HSE06 gives a silicon dangling bond with three oxygen neighbors close to the interface of nitrided SiO2 with Si(001) (a-SiO2 side of interface 1, d = 5.9 Å) (remark: one site in one model; shallow levels aren't counted) an energetically favored charge state with EF at the VBM of silicon of 1 e and a charge state of lowest formation energy at the Si conduction band minimum of 0.00 e.